DFT results

wurtzite ZnO, hydrogen incorporated on the oxygen sublattice by DD-RSH-CAM → distance between H and its nearest neighbor Zn in the +1 charge state 2.05 Å, displacement of H from the lattice site in charge state +1 0.02 Å
the reaction CH3C(O)CHCHCHCH* → CH3C(O)CHCHCHC* + H* on Ru(0001) by r2SCAN+rVV10//rev-vdW-DF2 (remark: the same calculation in rev-vdW-DF2 missed its lab check) → forward barrier Ea,fwd, referenced to the adsorbed reactant 0.23 eV
an O vacancy near the interface of Al2O3 on Al0.25Ga0.75N(0001), 2.7 Å into the amorphous Al2O3 from interface 1, the Ga face, (0001), of Al0.25Ga0.75N against Al2O3, at a site bonded to 4 Al by TASK (remark: one site in one model; includes a wider rearrangement of the stack; not converged with the cell's size; a lower structure may be missing; the same calculation in HSE06 missed its lab check) → ε(+2/0) − E_VBM, Al0.25Ga0.75N 3.29 eV
gas-phase reaction WO2I → WO2 + I by ωB97M-V//PBE0-D3(BJ) (remark: not checked against measurements; spin-contaminated) → reaction enthalpy at 298 K 318.3 kJ mol⁻¹
beta-Ga2O3 (space group C2/m), interstitial O, charge -2, atom: Ga with 5 O at 1.84 to 2.05 Å, 2.1 Å from the defect by HSE06 ΔSCF on r2SCAN geometries (remark: such values missed their lab check, which had only other elements) → Ga 2p binding energy shift with respect to the corresponding site in the pristine bulk -1.06 eV, ΔEB(Ga 2p) relative to the perfect-crystal Ga site average -1.02 eV
wurtzite GaN, interstitial nitrogen neighboring aluminum incorporated on the gallium sublattice, charge +1, spin 1, about Cs symmetry, nucleus: Al with 4 N at 1.85 to 1.90 Å, part of the defect, 2.69 Å from the atom with the most spin by DD-PBE0 on HSE06 geometries (remark: the isotropic part lacks core polarization) → ²⁷Al isotropic hyperfine coupling constant 27.6 MHz, ²⁷Al dipolar hyperfine coupling b (A∥ = a_iso + 2b) 4.30 MHz
(Mg, Ti) co-doped layered hexagonal AlN with 8.33% Mg and 8.33% Ti on the cation sites, layers held flat, clamped to the wurtzite phase's (0001) plane at 0% biaxial strain, one quasi-random Al40Mg4Ti4N48 cell by r2SCAN+rVV10 (remark: not checked against measurements) → ΔE relative to the wurtzite film 318.7 meV per formula unit
TiO2 in the rutile structure with Ti partially replaced by In and Mo (2 and 1, respectively, in 8 formula units), lowest arrangement found, stress-free, space group Imm2 by r2SCAN+rVV10 (remark: not checked against measurements) → average bond length dav of Ti 1.926 Å, minimum bond length around Ti 1.810 Å, effective coordination number of Ti 5.2, largest titanium shift from the ideal position 0.32 Å, average bond length dav of Mo 1.825 Å, minimum bond length around Mo 1.761 Å
AlClF(ads) → AlCl(ads) + F(ads) on Al-terminated RuAl(100) by rev-vdW-DF2 → dTS(Al-F), breaking bond 3.52 Å, magnitude of the imaginary vibrational wavenumber at the saddle point, slab kept rigid 60 cm-1, Bader charge on the adsorbate in the transition state (net) -1.38 e, E_ZPE(TS) − E_ZPE(IS) -0.02 eV
I2 stacking fault on (0001) in a random wurtzite Al0.667Sc0.333N alloy, without segregation by r2SCAN (remark: this method missed its lab check; a relaxation didn't converge) → stacking fault energy 503 mJ/m²
a free-standing (111) film of 8 cation layers cut from polar orthorhombic (Pca21) Hf0.5Zr0.5O2, polar axis c, Hf and Zr in alternate planes, with 4 H2O taken up on each face per 45 Å² cell by r2SCAN+rVV10 (remark: this method missed its lab check; includes the effect of the field from its faces' net charge) → average adsorption energy E_ads per H2O molecule, referenced to the clean slab (negative if favourable) -1.302 eV
loss of one O atom from adsorbed HCO to the Co(0001) surface, leaving CH* and O* by RPBE//rev-vdW-DF2 → forward barrier Ea,fwd, referenced to the adsorbed reactant 0.79 eV
the reaction CH2NH* → CH2N* + H* on Si-terminated TiSi(210) (axes b < c < a) by RPBE//rev-vdW-DF2 (remark: not checked against measurements) → energy of reaction with all species adsorbed separately -0.26 eV
cubic LuTl3 intermetallic (space group Pm-3m) by RPBE + Boltzmann transport with electron-phonon scattering (remark: the same calculation in r2SCAN missed its lab check) → electron-phonon resistivity ρe-ph at T = 295 K 23.3 μΩ·cm, phonon-limited electron mean free path at 295 K, calculated as ρλ divided by the phonon-limited resistivity 4.50 nm
diffusion of the O vacancy along the (101) twin boundary in monoclinic HfO2, charge +2 by HSE06 (remark: not checked against measurements; no finite-size charge correction) → [010] migration barrier 1.34 eV, [-101] migration barrier 0.89 eV, lowest activation energy for migration along the boundary minus that in the bulk 0.05 eV
transformation of H2O2 plus GeH(OH)2(SiH3) into H2O plus GeH(OH)2(OSiH3) under aqueous conditions, undissociated molecules at 1 mol/L in pure water, no explicit solvent by PBE0-D3(BJ)/SMD//B3LYP-D4 (remark: checked against only a few measurements) → reaction free energy at 25 °C -434.6 kJ mol⁻¹